At the r²SCAN level, CoIn2 in I4/mcm (remark: doubtful) shows a wavenumber of the lowest-lying optical phonon at the Brillouin zone centre (negative if imaginary) of 25.62 cm^-1. According to MACE-MPA-0 (machine-learned potential), CaBi2HfO6 in R3, rhombohedral (under biaxial strain of -3.6% in the (0001) plane) has a wavenumber of the lowest-lying optical phonon at the Brillouin zone centre (negative if imaginary) of 78.50 cm^-1. According to GGA-PBEsol, Mg3Sc4Zr in P4/mmm has a wavenumber of the lowest-lying optical phonon at the Brillouin zone centre (negative if imaginary) of 70.58 cm^-1, a 300 K lattice-scattering resistivity in the basal plane of 39.91 μΩ-cm, a phonon-limited resistivity along the c axis at 300 K of 106.4 μΩ-cm, a λ of 0.421 and an electronic MFP λ_e (T = 300 K) of 4.099 nm. At the PET-MAD-S 1.6 (machine-learned potential) level, herzenbergite (tin(II) sulfide) (-2.25% uniaxial strain parallel to [010]) shows a wavenumber of the lowest-lying optical phonon at the Brillouin zone centre (negative if imaginary) of 32.90 cm^-1. According to rVV10, In3GaTe4 in R3m has a wavenumber of the lowest-lying optical phonon at the Brillouin zone centre (negative if imaginary) of 17.68 cm^-1. At the r²SCAN level, Zn6TiO8 in Fm-3m, cubic (-1.5% uniaxial strain parallel to [111]) shows a wavenumber of the lowest-lying optical phonon at the Brillouin zone centre (negative if imaginary) of 62.73 cm^-1, an average high-frequency dielectric constant of 4.702, a directionally averaged long-wavelength refractive index of 2.168 and a double refraction (n_e − n_o) of -0.016. According to HSEsol, TiRh2In in P4/mmm, tetragonal has a wavenumber of the lowest-lying optical phonon at the Brillouin zone centre (negative if imaginary) of 126.8 cm^-1. According to GGA-PBEsol, Nb6PtAg in Pm-3, cubic has a wavenumber of the lowest-lying optical phonon at the Brillouin zone centre (negative if imaginary) of 94.36 cm^-1. According to r²SCAN, Nb4W in I4/m, tetragonal (under biaxial strain of +0.75% in the (001) plane) has a wavenumber of the lowest-lying optical phonon at the Brillouin zone centre (negative if imaginary) of 141.7 cm^-1. According to GGA-PBEsol, Cs3F2Br in P-3m1, trigonal (under biaxial strain of -4.5% in the (10-10) plane) has a wavenumber of the lowest-lying optical phonon at the Brillouin zone centre (negative if imaginary) of 40.45 cm^-1, an average high-frequency dielectric constant of 2.682 and a directionally averaged long-wavelength refractive index of 1.638. At the GGA-PBEsol level, GaAlB3N5 in R3m, rhombohedral (under biaxial strain of +1.5% in the (0001) plane) shows a wavenumber of the lowest-lying optical phonon at the Brillouin zone centre (negative if imaginary) of 126.3 cm^-1, an average high-frequency dielectric constant of 5.117, a directionally averaged long-wavelength refractive index of 2.262 and a double refraction (n_e − n_o) of -0.015. According to GGA-PBEsol, In3Au4Sn in Im-3m has a wavenumber of the lowest-lying optical phonon at the Brillouin zone centre (negative if imaginary) of -31.35 cm^-1.